Simulation summary

According to HSE06 (relaxed in HSE06), a-In-Ga-Zn-O (In:Ga:Zn = 4:2:3) containing an H_i defect (site-averaged value) (remark: a learned potential made the glass; not checked against measurements; the RPA puts such levels lower in energy) has a position of the (+1/-1) defect level below the bottom of the conduction band (hydride centres only in the -1 state) of -0.99 eV. According to transition-state theory on rev-vdW-DF2//r2SCAN+rVV10, the reaction [C4H9O3P]H* + RuCp2 → [C4H9O3P]Ru(C5H5)* + CpH (RuCp2 = bis(cyclopentadienyl)ruthenium) at a full inhibitor layer of butylphosphonic acid (bound by BuPO3H2 + OH* → PC4H10O3* + H2O; 3.4 per nm²), less one molecule per cell, on amorphous SiO₂ with 4.1 OH/nm² (10 Pa gas pressure, 1.45 nm² cell) (remark: not checked against measurements; one patch of a glass that a learned potential made; the slab has a lower form; with estimated vibrations) has a log10 of net reaction events per site per second at 150 °C, disregarding competing reactions of -16.5, a log10 of net reaction events per site per second at 250 °C, disregarding competing reactions of -13.5 and a log10 of net reaction events per site per second at 350 °C, disregarding competing reactions of -11.5.